Formula	Space group	System	Method	Result
PtBi2Se	R-3m	-	GGA-PBEsol	formation energy -0.2 eV/atom
Ag2CdSiSSe3	Cm	(010) surface plane, d_slab = 8.2 Å	DFT-LDA	ionisation energy 5.8 eV
ZnGaAlO4	Imma	-	evGW0@r2SCAN	calculated energy gap 5.9 eV
Ti4VGe3	C2/c	Mo substituting for V, 1 in 4	r2SCAN+rVV10	energy of substitution 0.2 eV